First-principles data

compound & case & method & remark & principal ²⁷Al hyperfine value (smallest in size) [MHz] & principal ²⁷Al hyperfine value (middle in size) [MHz] & principal ²⁷Al hyperfine value (largest in size) [MHz] \\
\hline
alpha-Al$_2$O$_3$ & C–O complex ($\mathrm{C_{Al}}$–$\mathrm{O_{i}}$), charge +2, spin 1/2, about C1 symmetry, nucleus: Al with 6 O at 1.82 to 2.00 Å, 1.92 Å from the atom with the most spin & HSE & the isotropic part lacks core polarization & -16.5 & -19.4 & -19.6 \\
AlN & Al-on-N antisite defect, charge -1, spin 1/2, about Cs symmetry, nucleus: Al with 4 N at 1.86 to 1.90 Å, 4.84 Å from the atom with the most spin, mean of 2 alike & HSE & rough, as it's sensitive to the k-mesh; the isotropic part lacks core polarization & 8.86 & 8.88 & 14.0 \\